DFT results

Within PBEsol, In3 Mg1 Pt4 Zn4 (Pmm2, no. 25) is found to have an average distance from In to its 16 nearest neighbors of 3.086 angstrom.